Simulation summary

[DFT-r2SCAN] Ag7Au3In2 [Cmmm, No. 65]: volume-normalised absorption cross-section of a small spherical particle in water over 400–700 nm = 24 μm²/μm³, volume-normalised absorption cross-section of a small spherical particle in water over 700–1350 nm = 1.7 μm²/μm³